At the transition-state theory with Eckart tunneling on ωB97M-V//ωB97X-D3(BJ) level, gas-phase silyl group transfer between TiF₄ and SiH₄ producing Ti(SiH₃)F₃ and HF (remark: not checked against measurements) shows a base-10 logarithm of the limiting high-pressure rate constant k∞ in cm³ molecule⁻¹ s⁻¹ at 100 °C of -42.1, a base-10 logarithm of the limiting high-pressure rate constant k∞ in cm³ molecule⁻¹ s⁻¹ at 200 °C of -35.7, a base-10 logarithm of the limiting high-pressure rate constant k∞ in cm³ molecule⁻¹ s⁻¹ at 300 °C of -31.5 and a base-10 logarithm of the limiting high-pressure rate constant k∞ in cm³ molecule⁻¹ s⁻¹ at 400 °C of -28.6.